Substitutional niobium (Nb_Pt) in fcc Pt was studied in PBEsol (remark: this method missed its lab check), where its isotropic principal value of the elastic dipole (positive if it expands the crystal) equals 2.6 eV. Within PBEsol, substitutional iridium (Ir_Al) in face-centered cubic Al (remark: this method missed its lab check) is found to have an isotropic principal value of the elastic dipole (positive if it expands the crystal) of -5.2 eV. Within HSE06, a lithium interstitial defect (Li_i) in diamond (C) (lowest-energy state along the hop path) (remark: the same calculation in r2SCAN missed its lab check) is found to have an isotropic principal value of the elastic dipole (positive if it expands the crystal) (charge +1, Fermi level at the valence band top) of 15.5 eV. Within RPBE, substitutional chromium (Cr_W) in body-centered cubic W (remark: the same calculation in PBEsol missed its lab check) is found to have an isotropic principal value of the elastic dipole (positive if it expands the crystal) of -6.8 eV. Within PBEsol, substitutional antimony (Sb_Au) in fcc Au (remark: this method missed its lab check) is found to have an isotropic principal value of the elastic dipole (positive if it expands the crystal) of 7.8 eV. Substitutional antimony (Sb_Ir) in fcc Ir was studied in r²SCAN (remark: the same calculation in PBEsol missed its lab check), where its isotropic principal value of the elastic dipole (positive if it expands the crystal) equals 11.8 eV. Antisite arsenic on the aluminum sublattice (As_Al) in B3 AlAs (ground-state configuration in each charge state) was studied in r²SCAN (remark: not checked against measurements), where its isotropic principal value of the elastic dipole (positive if it expands the crystal) (charge 0) equals 4.3 eV. Within r²SCAN, a copper interstitial defect (Cu_i) in zinc-blende SZn (lowest-energy state along the hop path) (remark: not checked against measurements) is found to have an isotropic principal value of the elastic dipole (positive if it expands the crystal) (charge +1, Fermi level at the valence band top) of 5.9 eV. Substitutional boron (B_Ge) in Ge-I (ground-state configuration in each charge state) was studied in HSE06, where its isotropic principal value of the elastic dipole (positive if it expands the crystal) (charge -1, Fermi level at the valence band top) equals -10.3 eV. Within r²SCAN, sulfur substituting for nitrogen (S_N) in rock-salt NZr (remark: not checked against measurements) is found to have an isotropic principal value of the elastic dipole (positive if it expands the crystal) of 18.6 eV. Zirconium substituting for ruthenium (Zr_Ru) in B2 AlRu was studied in RPBE (remark: not checked against measurements), where its isotropic principal value of the elastic dipole (positive if it expands the crystal) equals 13.1 eV. Substitutional zinc (Zn_Si) in c-Si (ground-state configuration in each charge state) was studied in r²SCAN, where its isotropic principal value of the elastic dipole (positive if it expands the crystal) (charge -2, Fermi level at the valence band top) equals 0.6 eV. A nickel interstitial defect (Ni_i) in 4H-CSi (lowest-energy state along the hop path) was studied in r²SCAN (remark: not checked against measurements), where its isotropic principal value of the elastic dipole (positive if it expands the crystal) (charge 0) equals 12.2 eV. Within PBEsol, Mo on Sc's site in L12 Al3Sc [Pm-3m] (remark: not checked against measurements) is found to have an isotropic principal value of the elastic dipole (positive if it expands the crystal) of -5.7 eV. Within RPBE, Hf on Ni's site in B2 NiAl [Pm-3m] (remark: not checked against measurements) is found to have an isotropic principal value of the elastic dipole (positive if it expands the crystal) of 15.7 eV. Silicon substituting for boron (Si_B) in cubic BN (ground-state configuration in each charge state) was studied in DD-r2SCAN (remark: not checked against measurements), where its isotropic principal value of the elastic dipole (positive if it expands the crystal) (charge +1, Fermi level at the valence band top) equals 17.2 eV. Within r²SCAN, arsenic substituting for indium (As_In) in cubic InP [F-43m, cubic] (ground-state configuration in each charge state) is found to have an isotropic principal value of the elastic dipole (positive if it expands the crystal) (charge 0) of 0.3 eV. Ga on Si's site in NiSi2 [Fm-3m] was studied in PBEsol (remark: not checked against measurements), where its isotropic principal value of the elastic dipole (positive if it expands the crystal) equals 1.1 eV. Silver substituting for silicon (Ag_Si) in zinc-blende GeSi (ordered alloy, lowest-energy configuration for each charge state) was studied in DD-r2SCAN (remark: the spin is unsure; not checked against measurements), where its isotropic principal value of the elastic dipole (positive if it expands the crystal) (charge 0) equals 3.9 eV. Zirconium substituting for magnesium (Zr_Mg) in rock-salt MgO (ground-state configuration in each charge state) was studied in HSE06 (remark: not checked against measurements), where its isotropic principal value of the elastic dipole (positive if it expands the crystal) (charge +2, Fermi level at the valence band top) equals 10.6 eV. Substitutional titanium (Ti_Nb) in body-centered cubic Nb was studied in RPBE (remark: the same calculation in PBEsol missed its lab check), where its isotropic principal value of the elastic dipole (positive if it expands the crystal) equals -0.9 eV. Within RPBE, substitutional platinum (Pt_Ag) in fcc Ag (remark: the same calculation in PBEsol missed its lab check) is found to have an isotropic principal value of the elastic dipole (positive if it expands the crystal) of -2.1 eV. Within DD-r2SCAN, the phosphorus vacancy (V_P) in cubic GaP (ground-state configuration in each charge state) (remark: not checked against measurements) is found to have an isotropic principal value of the elastic dipole (positive if it expands the crystal) (charge +3, Fermi level at the valence band top) of 11.9 eV. Within r²SCAN, substitutional sulfur (S_Cu) in fcc Cu (remark: the same calculation in PBEsol missed its lab check) is found to have an isotropic principal value of the elastic dipole (positive if it expands the crystal) of 4.1 eV.